When WSi (P213) is calculated with r2SCAN meta-GGA, the net moment is 0.00 μB per atom.
We ran r2SCAN meta-GGA on orthorhombic BaGeC2 (Cmcm, no. 63) and found that its density is 4.66 g/cm³, its energy above competing phases is -26 meV/atom, its cohesive energy is 5.68 eV/atom and its states at Fermi level is 0.27 per eV per atom.
We ran r²SCAN+rVV10 on hexagonal WSi2N4 (P63/mmc, no. 194) and found that its shear modulus is 101 GPa and its Young's modulus is 245 GPa.
When monoclinic CaPbSiO5 (C2/c, no. 15) is calculated with r2SCAN meta-GGA, the net moment is 0.00 μB per atom.
When cubic Ca16Ir (Im-3m, no. 229) is calculated with r2SCAN meta-GGA, the energy of formation is -0.07 eV per atom.
When tetragonal Tm2InSi2(301) (P4/mbm, no. 127) is calculated with r2SCAN meta-GGA, the surface energy is 1.11 J/m².
We ran r2SCAN meta-GGA on rhombohedral SrCa2SiO5 (R3m, no. 160) and found that its energy of formation is -3.22 eV per atom.
When Ni9SiTe2 (I4/mmm) is calculated with r2SCAN meta-GGA, the volume is 12.0 Å³ per atom.
When trigonal Li2Co3O6 (P-3m1, no. 164) is calculated with r²SCAN+U+rVV10, the shear modulus is 67 GPa and the Young's modulus is 169 GPa.
When orthorhombic HgZn2O3 (Fdd2, no. 43) is calculated with r2SCAN meta-GGA, the shear modulus is 24 GPa and the Young's modulus is 69 GPa.
We ran HSE06 hybrid DFT on AgBi16Zr15O56 (P1) and found that its theoretical band gap is 1.27 eV.
We ran r2SCAN meta-GGA on cubic aluminum trifluoride(110) (remark: may be polar) and found that its surface energy is 3.70 J/m².
When Ba2MgGe2O7 (P-421m) is calculated with r²SCAN+rVV10, the energy of formation is -2.65 eV per atom.
We ran r²SCAN+rVV10 on RbHf4N5 (R-3m) and found that its net moment is 0.00 μB per atom.
When tetragonal TlCu2Se2(001) (I4/mmm, no. 139) is calculated with RPBE (remark: relaxed again to a volume 9% larger than its try's), the adsorption energy of O by RPBE is 2.15 eV, the adsorption energy of OOH by RPBE is 4.45 eV and the adsorption energy of O less that of OOH by RPBE is -2.30 eV.
We ran r2SCAN meta-GGA on monoclinic La11Cr4ThN20 (C2, no. 5) and found that its density is 7.02 g/cm³, its energy above competing phases is 0 meV/atom, its cohesive energy is 5.84 eV/atom and its states at Fermi level is 0.19 per eV per atom.
We ran r2SCAN meta-GGA on orthorhombic Hf3NiPt2(101) (Pnma, no. 62) (spin-restricted) and found that its surface energy is 2.02 J/m².
When LiGaSiTeSe3 (P1) is calculated with r²SCAN+rVV10, the density is 4.38 g/cm³, the energy above competing phases is 12 meV/atom and the cohesive energy is 3.58 eV/atom.
We ran Boltzmann transport at a constant relaxation time (r²SCAN's bands fitted to HSE06's, with spin-orbit coupling) on InGaAs2 (I-42d) (temperature: 300, bands: hse06, doping: 19) and found that its Seebeck coefficient with 10¹⁹ electrons per cm³ at 300 K from the bands alone is -37 μV/K, its conductivity mass with 10¹⁹ electrons per cm³ at 300 K is 0.08 mₑ, its complexity factor with 10¹⁹ electrons per cm³ at 300 K is 0.6, its peak power factor with electrons at 300 K for 10 fs is 0.8 μW/(cm K²), its peak power factor with electrons at 300 K for 10 fs along the best axis is 0.8 μW/(cm K²) and its ratio of the best axis's peak power factor with electrons at 300 K to the worst axis's at that doping is 1.0.
When orthorhombic arsenic dioxide (Pnma, no. 62) is calculated with G0W0 from r²SCAN (with r²SCAN's spin-orbit coupling added), the theoretical least direct gap by G0W0 with spin-orbit coupling is 6.92 eV and the theoretical excess of the least direct gap over the band gap by G0W0 with spin-orbit coupling is 0.20 eV.
When tetragonal SmFe2Si2(001) (I4/mmm, no. 139) (spin-restricted) is calculated with r2SCAN meta-GGA, the work function is 2.05 eV.
When orthorhombic TaW2Mo (Immm, no. 71) is calculated with r2SCAN meta-GGA, the shear modulus is 127 GPa and the Young's modulus is 331 GPa.
We ran r2SCAN meta-GGA on orthorhombic Ir2Si(210) (Pnma, no. 62) and found that its surface energy is 2.15 J/m².
When α-iron sesquioxide (R-3c, no. 167) is calculated with HSE06 hybrid DFT, the theoretical band gap is 3.42 eV. Experimentally, it has a band gap of 2.1 eV (α, corundum type).
We ran r2SCAN meta-GGA on tetragonal Ba3Sn2RuO9(100) (P4/mmm, no. 123) and found that its surface energy is 1.11 J/m².
When RhGeTe (Pbca) is calculated with r2SCAN meta-GGA, the energy of formation is -0.52 eV per atom.
When triclinic FeAl10Mo9O30 (P1, no. 1) is calculated with r²SCAN+U, the bulk modulus is 135 GPa.
When orthorhombic LuY2BiO7 (Cmcm, no. 63) is calculated with r2SCAN meta-GGA, the density is 7.45 g/cm³ and the cohesive energy is 6.10 eV/atom.
When orthorhombic RbK3Lu3HfO7N (Pmn21, no. 31) is calculated with r²SCAN+rVV10, the net moment is 0.00 μB per atom.
We ran r2SCAN meta-GGA on rhombohedral Pd2Sc2Se3(0001) (R-3m, no. 166) and found that its surface energy is 0.46 J/m².
When RbScF4 (Cmcm) is calculated with r2SCAN meta-GGA, the volume is 17.7 Å³ per atom.
We ran r2SCAN meta-GGA on rhombohedral GaHfOSe2 (R3m, no. 160) and found that its volume is 21.2 Å³ per atom.